Computed values

Compound  Symmetry  System  Functional  Remark  Result
decomposition of surface-bound SiH3Cl to surface-bound SiH3 and Cl on Si-terminated CoSi2(111) bearing an Cl precoverage of 9.9 per nm²  -  slab cell with a surface area of 1.12 nm²  optB88-vdW//rev-vdW-DF2  the same calculation in rev-vdW-DF2 missed its lab check on clean surfaces' barriers; the layer has a lower arrangement that the search missed; the saddle has no imaginary mode on a rigid slab; the layer rearranges into a higher form than its reference, and a lower one may exist; may include a further rebuilding of the surface; DFT didn't follow the whole path; it binds differently on the clean surface  TS energy shift, covered minus clean surface, gas-referenced 3.21 eV
reaction Si3H8* → SiH3SiH2* + SiH3* on Ru/Si-terminated CsCl-type RuSi(110) precovered with 7.2 Cl per nm²  -  slab cell with a surface area of 0.97 nm²  optB88-vdW//rev-vdW-DF2  not checked against measurements; the surface itself rearranges; the layer rearranges into a higher form than its reference, and a lower one may exist; it may split as it lands; an adsorbate has partly split  reaction energy for separately adsorbed reactants and products 0.04 eV
charge-compensated Al/Sc co-doped polar orthorhombic Hf0.5Zr0.5O2 (Pca2_1) with Al on 3.12% and Sc on 3.12% of cation sites and vacancies on 1.56% of O sites  -  fully relaxed Hf15Zr15AlScO63 supercell, one special quasi-random structure  r2SCAN+rVV10  -  mean displacement of the anions along the polar axis from the cubic fluorite positions 0.251 Å
bare surface of noncrystalline InGaZnO4  -  etch step F2(g) → F (on 1 O) + F (on 2 Zn) (F2 breaking its F-F bond), A_cell = 1.16 nm²  HSE06-D3(BJ)//r2SCAN+rVV10  a lower product lies off this path; one patch of a glass that a learned potential made  calculated HOMO–LUMO gap of the thin slab with the reaction products adsorbed, including surface states 2.90 eV
hafnium(IV) silicate  I4_1/amd, No. 141  vacancy-silicon pair (VHf–SiHf), charge-state-specific ground-state geometry  DD-r2SCAN  the supercell may bias an open shell's anisotropy; not checked against measurements  dE_f/dε for biaxial strain in the (001) plane, tension positive, q = 0 64 meV/%; lowest slope of formation energy vs. tensile strain among defect orientations, uniaxial stress along [100], charge 0 -21 meV/%; highest slope of formation energy vs. tensile strain among defect orientations, uniaxial stress along [100], charge 0 81 meV/%
aqueous cleavage of the Si-Sb bond of SiF3-SbH2 (a cluster model of antimony-doped silicon) by F⁻  -  microsolvated by 3 extra waters, 1 mol/L etchant, associative route, not the most favorable path found  DLPNO-CCSD(T)/CBS//B3LYP-D4 plus ωB97M-V/SMD solvation  this method missed its lab check; rough, as a constrained structure stands in for a saddle  ΔG‡(25 °C, largest rise from reactants or any earlier minimum) 46.0 kJ/mol
amorphous In-Ga-Zn oxide (In:Ga:Zn = 2:3:1)  -  O atom (neighbours Ga at 1.82 Å (which has 4 O), Ga at 1.86 Å (4 O), In at 2.19 Å (5 O); 3.24 Å from the defect) at an O vacancy holding one H (charge -1; as H on metal; the missing O was bonded to 1 In, 1 Ga and 2 Zn; nearest metals Zn at 1.8 Å, Zn at 1.9 Å, Ga at 2.1 Å, In at 2.4 Å and In at 3.4 Å)  r²SCAN  not checked against measurements; a learned potential made the glass; metals trap two of the electrons, and in HSE06 such forms are almost never as stable as charge +1; without the cell's charged background, about 0.2 eV higher per unit of positive charge; with the core hole its sign may differ  initial-state O 1s core-level binding energy shift relative to the O average in the defect-free film 0.08 eV; O 1s binding energy shift in the initial-state approximation, relative to the same atom without the defect -0.69 eV
gaseous GaH2(hmds)  -  name: (bis(trimethylsilyl)amido)dihydridogallium  binary-encounter-Bethe (BEB) theory on Hartree-Fock orbitals with an ωB97M-V threshold  not checked against measurements  total electron-impact ionization cross section Q_ion(10 eV) 0.192 Å²; total electron-impact ionization cross section Q_ion(12 eV) 0.757 Å²; total electron-impact ionization cross section Q_ion(15 eV) 3.11 Å²; total electron-impact ionization cross section Q_ion(20 eV) 9.95 Å²; total electron-impact ionization cross section Q_ion(30 eV) 19.5 Å²; total electron-impact ionization cross section Q_ion(50 eV) 27.2 Å²
the reaction TiCpCl* → Ti(Cp)* + Cl* on Si/Ti-terminated Ti5Si3(0001)  -  -  harmonic transition-state theory on r2SCAN+rVV10//rev-vdW-DF2  the same calculation in rev-vdW-DF2 missed its lab check on barriers; run without spin, with rev-vdW-DF2's change with spin added; the program warned about an electronic state  log10 of the forward rate constant in s⁻¹ at 200 °C 7.1; log10 of the forward rate constant in s⁻¹ at 300 °C 8.2; log10 of the forward rate constant in s⁻¹ at 400 °C 9.0; log10 of the reverse rate coefficient in s⁻¹ per surface site at 300 °C, for unit coverages of the reacting species 2.7
2H-aluminium nitride  -  tantalum substitutional on aluminum (TaAl), charge +1, spin 1/2, about Cs symmetry, nucleus: Al with 4 N at 1.87 to 1.89 Å, 3.22 Å from the atom with the most spin, mean of 2 alike  PBEsol on HSE06 geometries  the isotropic part lacks core polarization  ²⁷Al Fermi contact coupling A_iso 9.61 MHz; b(²⁷Al) = (A∥ − A_iso)/2 1.04 MHz
α-Al2O3  R-3c  Si on Al's site next to Si on Al's site, charge -1, spin 1/2, about C3 symmetry, nucleus: O with 4 Al at 1.87 to 1.98 Å, 2.69 Å from the atom with the most spin, mean of 3 alike  HSE  this charge is never the stable one  oxygen-17 hyperfine interaction tensor eigenvalue closest to zero -46.5 MHz; ¹⁷O HFC principal value Aii (second largest in magnitude) -46.7 MHz; ¹⁷O HFC principal value Aii (greatest in magnitude) -69.6 MHz; core-polarization contribution to the ¹⁷O isotropic hyperfine coupling constant 5.22 MHz
reaction of SiF3-OH with water, assisted by H3PO4, that cleaves its Si-O bond in aqueous solution  -  associative pathway, 3 additional explicit waters, etchant concentration 1 mol/L  ωB97M-V/C-PCM//B3LYP-D4  this method missed its lab check  complexation free energy at 25 °C (reactant complex minus separated reactants) 10.6 kJ/mol; Gibbs energy of activation Δ‡G for TS1 measured from the isolated reactants (formation of the Si-O bond, 25 °C) 50.1 kJ/mol; relative free energy ΔG of the adduct IM1 at 25 °C (separated reactants taken as zero) 18.3 kJ/mol; ΔG(separated reactants → TS2) at 25 °C with 2 H transfers in TS2 28.6 kJ/mol; Gibbs free energy of the second intermediate (adduct) relative to the separated reactants at 25 °C 13.5 kJ/mol; G_rel of the 3rd intermediate (adduct, T = 25 °C, zero at isolated reactants) 17.8 kJ/mol
bixbyite yttrium sesquioxide  -  copper substitutional on yttrium (CuY), Y site type: 6 × O at mean 2.28 Å, spin polarization 2 μB at q = 0 and 1 μB at q = -1, metastable minimum used for q = -1  HISS  the carrier changes its orbital on the way; such barriers missed their lab check, and real ones can be far lower  Eb (Marcus), electron capture, q = 0 2.30 eV
an As dangling bond (backed by two Ga and one Al) near the interface of Al2O3 on As-terminated GaAs(001)  -  1.0 Å into the GaAs from interface 2, the lower As-terminated (001) face of GaAs against Al2O3, total charge +1, reaction: among the atoms of As-H, a step that breaks As-H and forms As-H and As-As  HISS + transition-state theory with a kT/h prefactor  one path at one site in one model; a more direct path may be much lower; the atom ends bonded to another, not bare; not checked against measurements  zero-point-corrected log10 of the reverse reaction rate in s⁻¹ at 125 °C -7.0; zero-point-corrected log10 of the reverse reaction rate in s⁻¹ at 400 °C 1.4
MgZnO2  Pmc2_1, No. 26  cobalt substitutional on magnesium (CoMg), ordered alloy  r²SCAN  -  unpaired electron count at charge +2 5; unpaired electron count at charge +1 4; unpaired electron count at charge 0 3; Co local moment for q = +2 (PAW sphere) 3.13 μB; Co local moment for q = +1 (PAW sphere) 2.97 μB; Co local moment for q = 0 (PAW sphere) 2.62 μB
α-cristobalite SiO2(101) with 4.9 single silanols per nm²  -  reaction O-SiH2I* + O → O-SiHI* + OH (hydrogen abstraction by a radical; following O-H* + SiH2I2 → O-SiH2I* + HI; the grafted Si is bonded to one O of the surface), 1.63 nm² cell  r2SCAN+rVV10  -  slab HOMO energy vs. vacuum before reaction -7.12 eV; slab LUMO energy relative to vacuum before the reaction step -1.46 eV; slab HOMO energy vs. vacuum after reaction (any gas-phase product removed) -5.74 eV; lowest unoccupied energy level of the product slab with respect to vacuum, without any gaseous by-product -3.42 eV